## Na3CrO4 (Pmn21), (120) surface
r2SCAN results
surface energy: 0.43 J/m²

## C53 Zr1 (F-43m, No. 216), (1 1 1)-oriented surface
r2SCAN results
remark: may be polar
surface energy: 1.80 J/m²

## Cu3 Ge2 Nb2 O12 (C2/m, No. 12), (1 2 -1)-oriented surface
r2SCAN+U results
remark: may be polar
surface energy: 1.30 J/m²

## BaMg2Si2 (I4/mmm), (112) surface
r2SCAN results
surface energy: 0.83 J/m²

## Ge1 Si7 (I-42m, No. 121), (1 0 0)-oriented surface
r2SCAN+rVV10 results
surface energy: 1.59 J/m²

## C2 Ti1 V2 (R-3m, No. 166), (01-15)-oriented surface
r2SCAN results
surface energy: 2.26 J/m²

## Ca1 Ge3 La1 (Cmcm, No. 63), (1 0 1)-oriented surface
r2SCAN results
surface energy: 0.64 J/m²

## Mg2 Ni1 O4 (Cmmm, No. 65), (2 0 1)-oriented surface, ISPIN = 1
r2SCAN results
surface energy: 1.21 J/m²

## B8 Ho2 Os1 Sc1 (Pmc2₁, No. 26), (0 1 0)-oriented surface
r2SCAN results
surface energy: 2.41 J/m²

## Th2GeSe (I41/amd), (101) surface
r2SCAN+rVV10 results
surface energy: 1.26 J/m²

## Ba6 F26 Mg7 (Immm, No. 71), (1 0 3)-oriented surface
r2SCAN+rVV10 results
surface energy: 0.80 J/m²

## Re5 W1 Zr3 (R-3, No. 148), (10-17)-oriented surface
r2SCAN results
surface energy: 3.09 J/m²

## O23 Re2 Ta4 W2 (R32, No. 155), (0001)-oriented surface
r2SCAN+rVV10 results
surface energy: 0.24 J/m²

## Mo3 Re2 W3 Zr4 (P-6m2, No. 187), (0001)-oriented surface
r2SCAN results
surface energy: 2.99 J/m²

## In7 P5 Te3 (R3m, No. 160), (10-11)-oriented surface
r2SCAN+rVV10 results
remark: may be polar
surface energy: 0.82 J/m²

## Co3 Ga1 Lu2 (P6₃/mmc, No. 194), (10-10)-oriented surface
r2SCAN results
surface energy: 1.69 J/m²

## Au1 Te2 Y1 (P3m1, No. 156), (0001)-oriented surface
r2SCAN results
remark: may be polar
surface energy: 0.08 J/m²

## Cu1 Hg1 P5 Si3 (C2, No. 5), (0 0 1)-oriented surface
r2SCAN results
remark: may be polar
surface energy: 0.78 J/m²

## Sr6MgTh6F30 (R-3), (3-2-12) surface
r2SCAN+rVV10 results
remark: perhaps lowered by a distortion
surface energy: 0.77 J/m²

## NbPtAl (P63/mmc), (10-13) surface
r2SCAN results
surface energy: 1.80 J/m²

## HfNi4As2 (P42/mnm), (110) surface, no spin
r2SCAN results
surface energy: 1.58 J/m²

## Ag1 Ge1 S4 Tl1 Zn1 (I-4, No. 82), (3 0 1)-oriented surface
r2SCAN+rVV10 results
surface energy: 0.40 J/m²

## Th1 Zr2 (P6/mmm, No. 191), (11-21)-oriented surface
r2SCAN results
remark: perhaps lowered by a distortion
surface energy: 1.59 J/m²

## bcc V, (2 1 1)-oriented surface
r2SCAN results
surface energy: 2.97 J/m²
expt.: V (bcc, Im-3m): mean surface energy 2.5 J/m²

## Al1 O12 Sc7 (R-3, No. 148), (0001)-oriented surface
r2SCAN results
surface energy: 1.52 J/m²

## Ni4 V1 Zr1 (F-43m, No. 216), (1 0 0)-oriented surface
r2SCAN results
surface energy: 2.42 J/m²

## Al6 Ga8 O32 Sr12 Te1 (I-4, No. 82), (1 0 0)-oriented surface
r2SCAN results
surface energy: 0.95 J/m²

## Pt5 Si1 Y1 (P4/mmm, No. 123), (0 0 1)-oriented surface
r2SCAN results
surface energy: 1.83 J/m²

## Ac1 S3 Se1 Y2 (Cmcm, No. 63), (1 3 1)-oriented surface
r2SCAN results
surface energy: 0.72 J/m²

## As4 Cd1 Mg1 (F222, No. 22), (0 1 0)-oriented surface
r2SCAN results
remark: may be polar
surface energy: 0.89 J/m²

## Cu3 N3 Pt6 Ti7 (Pm-3m, No. 221), (1 0 0)-oriented surface
r2SCAN results
surface energy: 1.90 J/m²

## Co1 Ga1 Rh1 Sc1 (F-43m, No. 216), (1 1 1)-oriented surface
r2SCAN results
surface energy: 1.84 J/m²